Simulation summary

Q: What does DD-PBE0 on HSE06 geometries give for vanadium (V, which isn't a vacancy) on Zr's site in monoclinic ZrO2 (space group P21/c) (charge -1, spin 1, about C1 symmetry, nucleus: O with 2 Zr at 2.03 to 2.05 Å and 1 V at 2.05 Å, 2.05 Å from the atom with the most spin)?
A: The ¹⁷O A_iso is 0.64 MHz, the anisotropic ¹⁷O hyperfine coupling constant b (A∥ = a + 2b) is 1.01 MHz and the spin density integrated over the atom's Voronoi cell is 0.007 electrons.

Task: estimate the PBEsol on HSE06 geometries result for the complex formed by strontium replacing hafnium and strontium replacing hafnium in hafnium oxide HfO2 (space group Pca2_1, No. 29) (charge 0, spin 1, about C1 symmetry, nucleus: O with 1 O at 2.07 Å and 4 Hf at 2.16 to 2.27 Å, 2.07 Å from the atom with the most spin) (remark: the electron may be partly the host's own).
Answer: ¹⁷O A_iso -28.7 MHz, anisotropic ¹⁷O hyperfine coupling constant b (A∥ = a + 2b) -26.4 MHz, CQ(¹⁷O) -5.08 MHz and spin density integrated over the atom's Voronoi cell 0.333 electrons

Q: What does DD-PBE0 on HSE06 geometries give for the complex formed by gallium replacing aluminum and the aluminum vacancy in sapphire (Al2O3) (charge 0, spin 3/2, about C1 symmetry, nucleus: O with 3 Al at 1.85 to 2.06 Å and 1 Ga at 2.05 Å, 2.34 Å from the atom with the most spin) (remark: a state with opposed spins is lower; the ground state is unsure)?
A: The ¹⁷O A_iso is -11.3 MHz, the anisotropic ¹⁷O hyperfine coupling constant b (A∥ = a + 2b) is -7.42 MHz, the CQ(¹⁷O) is 3.31 MHz and the spin density integrated over the atom's Voronoi cell is 0.125 electrons.

Q: What does DD-PBE0 on HSE06 geometries give for Mg on Hf's site next to W on Hf's site in HfZrO4 (space group Pc) (polar orthorhombic phase, Hf and Zr in alternate (001) planes, charge -1, spin 1/2, about C1 symmetry, nucleus: O with 1 W at 1.95 Å, 1 Zr at 2.21 Å and 1 Hf at 2.24 Å, 1.95 Å from the atom with the most spin)?
A: The ¹⁷O A_iso is 0.23 MHz, the anisotropic ¹⁷O hyperfine coupling constant b (A∥ = a + 2b) is -8.92 MHz, the CQ(¹⁷O) is 3.78 MHz and the spin density integrated over the atom's Voronoi cell is 0.060 electrons.